{"compound": "cyclo[CH(SiI)CHCHCHCH] bound to the Si termination of MnP-type RhSi(011) (indexed with b < a < c)", "method": "rev-vdW-DF2", "shortest I-Rh distance (adsorbate I, surface Rh) [angstrom]": 2.89, "shortest Si-Rh distance (adsorbate Si, surface Rh) [angstrom]": 2.31, "shortest C-Si distance (adsorbate C, surface Si) [angstrom]": 1.94, "shortest C-Rh distance (adsorbate C, surface Rh) [angstrom]": 2.49, "d_I–Si of the adsorbed species [angstrom]": 2.67, "d_Si–C of the adsorbed species [angstrom]": 1.94}